Simulation summary

* Sr6AlGaO2 (space group Fm-3m): MACE-MPA-0 (machine-learned potential) (remark: doubtful: the cell and its end members may not have kept one structure) energy relative to the composition-weighted average of Sr3GaO and Sr3AlO in their Pm-3m forms -0.199 meV per atom